Computed values

PBEsol+DMFT predicts that CoIrY₂Zn (Imm2) has a maximum long-time d-shell magnetic moment in the paramagnetic phase of 0.234 μ_B, a largest instantaneous d-shell magnetic moment of 1.439 μ_B and a ratio of the quasiparticle effective mass to the band mass of 1.221.
PBEsol+DMFT predicts that the neutral V_Bi defect (site 1 of 2) in Bi₂FeO₆Ti (R3) (30-atom cell) has a maximum long-time d-shell magnetic moment in the paramagnetic phase of 4.707 μ_B and a largest instantaneous d-shell magnetic moment of 4.736 μ_B.
PBEsol+DMFT gives CuGe₂MnY (I4̄m2) a maximum long-time d-shell magnetic moment in the paramagnetic phase of 3.115 μ_B and a largest instantaneous d-shell magnetic moment of 3.345 μ_B.
PBEsol+DMFT predicts that GdCuO3 (R-3c) has a maximum long-time d-shell magnetic moment in the paramagnetic phase of 0.115 μ_B and a largest instantaneous d-shell magnetic moment of 0.947 μ_B.
PBEsol+DMFT predicts that CoIn₂Te₄ (C2) has a maximum long-time d-shell magnetic moment in the paramagnetic phase of 1.766 μ_B and a largest instantaneous d-shell magnetic moment of 1.964 μ_B.
PBEsol+DMFT predicts that Co2Ni3Al2 (C2/m) has a maximum long-time d-shell magnetic moment in the paramagnetic phase of 0.656 μ_B, a largest instantaneous d-shell magnetic moment of 1.532 μ_B and a ratio of the quasiparticle effective mass to the band mass of 1.932.
PBEsol+DMFT predicts that MnCu2Zn6 (C2/m) (remark: not the ground state) has a maximum long-time d-shell magnetic moment in the paramagnetic phase of 3.079 μ_B and a largest instantaneous d-shell magnetic moment of 3.272 μ_B.
PBEsol+DMFT predicts that a MnNiP(100) slab (P4/nmm) (8.4 Å film) has a maximum long-time d-shell magnetic moment in the paramagnetic phase of 3.683 μ_B and a largest instantaneous d-shell magnetic moment of 3.804 μ_B.
PBEsol+DMFT gives Co₄NbZr (F4̄3m) a maximum long-time d-shell magnetic moment in the paramagnetic phase of 0.280 μ_B and a largest instantaneous d-shell magnetic moment of 1.780 μ_B.
PBEsol+DMFT gives Ba₃Bi₂Ni₂O₁₂Sr (P4̄m2) a maximum long-time d-shell magnetic moment in the paramagnetic phase of 0.221 μ_B, a largest instantaneous d-shell magnetic moment of 1.263 μ_B and a ratio of the quasiparticle effective mass to the band mass of 1.416.
PBEsol+DMFT gives the In_Fe defect in R-phase BiFeO₃ (1 in 8) a maximum long-time d-shell magnetic moment in the paramagnetic phase of 4.698 μ_B and a largest instantaneous d-shell magnetic moment of 4.725 μ_B.
PBEsol+DMFT predicts that the As_S defect (next to 1 Mo and 2 Nb) in MoNb₂S₈V (Pmm2) (12.5% As) has a maximum long-time d-shell magnetic moment in the paramagnetic phase of 0.741 μ_B and a largest instantaneous d-shell magnetic moment of 1.902 μ_B.
PBEsol+DMFT predicts that a BaF₄Mn(010) slab (Cmc2₁) (22.6 Å film) (remark: not the ground state) has a maximum long-time d-shell magnetic moment in the paramagnetic phase of 4.917 μ_B and a largest instantaneous d-shell magnetic moment of 4.925 μ_B.
PBEsol+DMFT gives the Bi_In defect in antiperovskite Co₃InN (1 in 7) a maximum long-time d-shell magnetic moment in the paramagnetic phase of 0.585 μ_B and a largest instantaneous d-shell magnetic moment of 1.505 μ_B.
PBEsol+DMFT gives the Be_Ir defect (site 1 of 2) in FeIr₃ (P4/mmm) (1 in 24) a maximum long-time d-shell magnetic moment in the paramagnetic phase of 0.906 μ_B and a largest instantaneous d-shell magnetic moment of 2.070 μ_B.
PBEsol+DMFT predicts that Al substituting for Fe in FeRhPdZn (F-43m) (1 in 8) has a maximum long-time d-shell magnetic moment in the paramagnetic phase of 2.886 μ_B and a largest instantaneous d-shell magnetic moment of 3.009 μ_B.
PBEsol+DMFT gives a (0001) surface slab of CoCu₄ (about 10 Å thick ({111} on the underlying cubic axes), with Ru for the outermost Cu) a maximum long-time d-shell magnetic moment in the paramagnetic phase of 0.830 μ_B, a largest instantaneous d-shell magnetic moment of 1.615 μ_B and a ratio of the quasiparticle effective mass to the band mass of 1.770.
PBEsol+DMFT gives the Mn_Rh defect in CrRh₂Se₄ (P1̄) (1 in 8) a maximum long-time d-shell magnetic moment in the paramagnetic phase of 4.122 μ_B and a largest instantaneous d-shell magnetic moment of 4.209 μ_B.
PBEsol+DMFT predicts that the Cu_Co defect in AlCoMn₂ (F4̄3m) (12.5% Cu) has a maximum long-time d-shell magnetic moment in the paramagnetic phase of 3.280 μ_B and a largest instantaneous d-shell magnetic moment of 3.503 μ_B.
PBEsol+DMFT gives V2CrRh5 (Amm2) (remark: not the ground state) a maximum long-time d-shell magnetic moment in the paramagnetic phase of 2.314 μ_B and a largest instantaneous d-shell magnetic moment of 2.942 μ_B.
PBEsol+DMFT gives AlMoNi₆ (P4/mmm) a maximum long-time d-shell magnetic moment in the paramagnetic phase of 0.265 μ_B and a largest instantaneous d-shell magnetic moment of 1.789 μ_B.
PBEsol+DMFT gives the Pb_Ni defect in NiO₄W (P2/c) (1 in 4) (remark: not the ground state) a maximum long-time d-shell magnetic moment in the paramagnetic phase of 1.883 μ_B and a largest instantaneous d-shell magnetic moment of 1.918 μ_B.
PBEsol+DMFT gives CrIrZn₇ (Imm2) a maximum long-time d-shell magnetic moment in the paramagnetic phase of 3.277 μ_B and a largest instantaneous d-shell magnetic moment of 3.530 μ_B.
PBEsol+DMFT predicts that CaPd₄Sn₂Sr (P6̄m2) has a maximum long-time d-shell magnetic moment in the paramagnetic phase of 0.011 μ_B and a largest instantaneous d-shell magnetic moment of 0.572 μ_B.